rhombohedral Ge4Si3C (R3m) / DFT-r2SCAN / electronic DOS in a window of about ±0.2 eV centered on the Fermi energy 0.065 states/eV per atom
2H-NbS2 (P63/mmc) / PBE+SOC / electronic DOS in a window of about ±0.2 eV centered on the Fermi energy 0.864 states/eV per atom